Computed values

[PBEsol] calcium hafnate in #74: Hill-averaged shear modulus GH = 97.42 GPa, modulus of elasticity (Hill average) = 246.4 GPa, Hill-averaged Poisson ratio = 0.265, longitudinal wave velocity of the polycrystalline aggregate = 6.598 km/s, aggregate shear-wave velocity VS = 3.733 km/s